DFT results

According to EAM (force field), monoclinic PdAg (space group P2$_{1}$/m) (at the lattice parameters of AuAg) has a Voigt–Reuss–Hill shear modulus of 25.38 GPa, a modulus of elasticity (Hill average) of 69.51 GPa, a Hill-averaged Poisson ratio of 0.369, a polycrystalline longitudinal sound velocity of 3.406 km s⁻¹, an isotropic aggregate V$_{S}$ of 1.551 km s⁻¹ and a θ$_{D}$^el of 203.0 K.

According to MACE-MPA-0 (machine-learned potential), Cu4Zn2SiGeSe4Te4 (space group Amm2) has a Voigt–Reuss–Hill shear modulus of 19.95 GPa, a modulus of elasticity (Hill average) of 52.91 GPa, a Hill-averaged Poisson ratio of 0.326, a polycrystalline longitudinal sound velocity of 3.770 km s⁻¹, an isotropic aggregate V$_{S}$ of 1.915 km s⁻¹ and a θ$_{D}$^el of 218.4 K.